Fe$_2$O$_3$ (Imma) by r²SCAN+U → modulus of rigidity 65 GPa, Young's modulus (Y) 173 GPa; vs experiment: Fe2O3 (hematite, R-3c): shear modulus 92.8 GPa (isotropic mean value for mineral), Young's modulus 275 GPa
Ta3Co16 (P63/m), (11-20) surface by DFT (r2SCAN) → surface energy per unit area 2.6 J/m²
AlGe8 (C2/m) by DFT (r2SCAN) → net magnetic moment μ 0.0 μ_B/atom
Mn$_3$SnBi (011) surface (Pnma) by RPBE → ΔE_O (RPBE) -0.84 eV, RPBE E$_{ad}$(CO) -1.37 eV, RPBE ΔΔE_ads (O − CO) 0.52 eV
CsBiWO$_6$ (Imma) by r²SCAN+U → E$_f$ -1.8 eV atom⁻¹
KHf5Se8 (C2/m), (20-1) surface by DFT (r2SCAN) → work function Φ 2.9 eV
AgCuMgSiTe$_3$Se (Pc) by r²SCAN+rVV10 → modulus of rigidity 18 GPa, Young's modulus (Y) 48 GPa
Ag$_2$CdSi$_2$P$_4$ (I-4) by r²SCAN+rVV10 → E$_f$ 0.0 eV atom⁻¹
theta-Al$_2$O$_3$, ion: Cu, by: interstitial, directions: 1 by r²SCAN (on a learned potential's structures, which DFT didn't relax again where its forces were small, with any size correction from that potential's own relaxations) → E$_m$ (Cu_i, lowest-barrier path) 0.03 eV
Hf9N8Te8 (R-3m), (01-12) surface by DFT (r2SCAN) → surface energy per unit area 0.7 J/m²
Ba$_5$O(O$_2$)$_4$ (100) surface (C2/m) by DFT (r2SCAN) → surface energy per unit area 0.6 J/m²
Cu$_2$Ti$_3$O$_7$ (001) surface (P2$_1$/c) by DFT (r2SCAN) → ΔE$_{ads}$(CO) at a metal/metalloid cation site -1.37 eV
Ba$_2$Os$_2$Cu$_4$P$_5$ (I4/mmm) by DFT-PBEsol → bulk elastic modulus 93 GPa
LaAu$_3$O$_6$ (C2/c) by DFT (r2SCAN) → E$_f$ -1.1 eV atom⁻¹
Mg$_5$TeSe$_3$S (P2$_1$) by DFT (r2SCAN) → E$_{form}$ of the lowest-energy stoichiometric antisite pair 1.75 eV
Sn3Ta2S4 (R-3m) by vdW-DF3-opt2 → E$_f$ -0.8 eV atom⁻¹
TaGa$_2$Al (112) surface (I-4m2) by DFT (r2SCAN) → work function Φ 4.4 eV
MoNiP (P-62m) by DFT (r2SCAN) → E$_f$ -0.6 eV atom⁻¹
Mg$_2$TlSn$_2$As$_5$ (110) surface (P1) by DFT (r2SCAN) → surface energy per unit area 0.7 J/m²
AlAsO$_4$ (P-1) by DFT (r2SCAN) → volumetric mass density 4.09 g cm⁻³, formation energy with respect to competing phases 21 meV/atom, E$_{coh}$ 5.12 eV atom⁻¹; vs experiment: AlAsO4 (alarsite, P3121): density 3.32 g/cm³
CsInH4 (Pnma), (001) surface by DFT (r2SCAN) → surface energy per unit area 0.1 J/m²
C49 TiGe$_2$ (021) surface by DFT (r2SCAN) → work function Φ 4.7 eV
RbCr$_3$O$_5$ (C2/m) by hybrid DFT (HSE06) → calculated band-gap energy 4.0 eV
B2 VRu (Pm-3m), (110) surface by DFT (r2SCAN) → surface energy per unit area 2.6 J/m²
Ni$_4$OF$_6$ (P4/mbm) by r²SCAN+U → E$_f$ -2.0 eV atom⁻¹
Mo$_3$Te$_3$I (R-3) by DFT (r2SCAN) → volumetric mass density 6.96 g cm⁻³, formation energy with respect to competing phases -6 meV/atom, E$_{coh}$ 3.90 eV atom⁻¹, Fermi-level density of states 0.42 per eV per atom
LiMgAl$_4$V$_6$O$_{16}$ (C222$_1$) by DFT (r2SCAN) → E$_f$ -2.9 eV atom⁻¹
CrZr$_{30}$TiO$_{15}$N$_{33}$ (P1) by DFT (r2SCAN) → modulus of rigidity 91 GPa, Young's modulus (Y) 237 GPa
delafossite AgInO$_2$ (R-3m) by hybrid DFT (HSE06) → net magnetic moment μ 0.0 μ_B/atom
BaCu$_7$HgIn$_7$O$_{16}$ (C2/m) by hybrid DFT (HSE06) → calculated band-gap energy 1.7 eV
Zr$_4$Zn$_2$N (Fd-3m) by DFT (r2SCAN) → volumetric mass density 7.03 g cm⁻³, formation energy with respect to competing phases 28 meV/atom, E$_{coh}$ 5.14 eV atom⁻¹, Fermi-level density of states 0.73 per eV per atom
LiYGe (P-62m) by DFT (r2SCAN) → volumetric mass density 4.56 g cm⁻³, formation energy with respect to competing phases -88 meV/atom, E$_{coh}$ 4.01 eV atom⁻¹, Fermi-level density of states 0.04 per eV per atom